First-principles data

HSE predicts that N substituting for O (site 1 of 3) in RuO2 (C2/m) (1 in 24) has a substitutional energy of 2.33 eV.
MACE-MPA-0 (machine-learned potential) predicts that monoclinic Sr2Bi2O2S3 (No. 12) has a bulk modulus K of 36 GPa.
r2SCAN+SOC gives the monoclinic Zn2Ga2Al3(100) surface (No. 12) (5.7 Å film) a work function φ of 4.25 eV.
MACE-MPA-0 (machine-learned potential) predicts that orthorhombic CoRuPt2Ni6Al6 (No. 44) has a bulk modulus K of 177 GPa.